- alpha-alumina, interstitial N atom: HSE06 hybrid DFT (remark: the guest may have taken a host atom's site) N–Al nearest-neighbour bond length for charge -3 1.84 angstrom
- CuAu-ordered Ga0.5Al0.5As, N-on-As substitution, an ordered alloy: DD-RSH-CAM (remark: this charge state isn't settled) N–Al nearest-neighbour bond length for charge 0 1.96 angstrom, distance of the N atom from the lattice site, charge 0 0.05 angstrom, N–Al nearest-neighbour bond length for charge -1 1.94 angstrom, distance of the N atom from the lattice site, charge -1 0.09 angstrom